Simulation summary

SiO2 (amorphous, ordinary density, from bond switching), one Kr atom, closest guest–host pair Kr···O at 2.70 Å, in one cell's bottleneck, bounded by a ring of 8 Si plus 8 O and centred 2.04 Å from the nearest atom of the glass without the guest by r2SCAN+rVV10 (remark: this method missed its lab check on average over such films; the glass is a bond-switching model) => barrier to permeation (highest point of the easiest path through the glass, relative to the free gas) 1.67 eV, barrier to diffusion (highest point of the easiest path through the glass, relative to the lowest site) 1.96 eV, zero-point correction to the barrier to permeation 0.02 eV